Computed values

Compound	Space group	Theory	Formation energy from the elements [eV atom⁻¹]
CuSn4	Ccce	PET-OMAD-S (machine-learned potential)	0.0